{"formula": "V3Ge in contact with Si(111)", "xc": "r²SCAN", "interface energy [J/m²]": 0.579}
{"formula": "Sb(0001)/CaCO3(10−14) (calcite structure)", "xc": "r2SCAN+rVV10", "remark": "this method failed a lab check: a work of adhesion's change between two substrates", "work of separation [J/m²]": 0.270, "work of adhesion (at most twice the metal's surface energy) [J/m²]": 0.269}
{"formula": "Fm-3m CsF(100) on Pm-3m BaSnO3(100)", "xc": "r2SCAN+rVV10 with HSE06 band edges", "valence offset (film less substrate) [eV]": -2.34, "conduction offset (film less substrate) [eV]": 2.42}
{"formula": "R-3m TlBiTe2(0001) on C2/c NdNbO4(22-1)", "xc": "r2SCAN+rVV10 with HSE06 band edges", "remark": "4f levels left out", "valence offset (film less substrate) [eV]": 3.23, "conduction offset (film less substrate) [eV]": -1.76}
{"formula": "vertical Mg(OH)2/WSe2 heterostructure of monolayers", "xc": "r2SCAN+rVV10 with HSE06 band edges", "electron barrier from the lower sheet into the upper [eV]": 2.57}
{"formula": "I4/mmm TaNi2(110)/Fm-3m K2O(111)", "xc": "r2SCAN+rVV10", "shortest distance across [Å]": 2.01, "interface dipole [eV]": 5.56}
{"formula": "Pnma YF3(101)/R-3m KHoS2(0001) heterojunction", "xc": "r2SCAN+rVV10 with HSE06 band edges", "remark": "4f levels left out", "valence offset (film less substrate) [eV]": -4.90, "conduction offset (film less substrate) [eV]": 2.23}
{"formula": "Mo in contact with AlSb(001)", "xc": "r2SCAN with HSE06 band edges", "remark": "this method failed a lab check: a barrier's change between two contacts on one III–V crystal; this method failed a lab check: a barrier's change between two nitrides or other such compounds on Si or Ge", "electron barrier [eV]": 1.04, "hole barrier [eV]": 0.529}
{"formula": "P-3m1 Ni2In3(0001)/R-3m Al4C3(0001)", "xc": "r2SCAN+rVV10", "shortest distance across [Å]": 2.55, "interface dipole [eV]": 1.07}
{"formula": "interface of β-Ga2O3 with β-In0.5Ga1.5O3, (010) orientation, at the in-plane lattice constant of β-AlIn0.5Ga0.5O3", "xc": "a dielectric-dependent hybrid+SOC", "electron barrier from the first layer into the second [eV]": -0.440, "calculated first layer's gap [eV]": 4.93, "calculated second layer's gap [eV]": 4.45}
{"formula": "Immm LiC(112)/C2/m Ga2O3(100)", "xc": "r2SCAN+rVV10", "work of separation [J/m²]": 0.629, "shortest distance across [Å]": 2.00, "interface dipole [eV]": -0.492}
{"formula": "BiCuOTe(101) surface", "sg": "P4/nmm", "xc": "PBEsol", "work function [eV]": 3.66}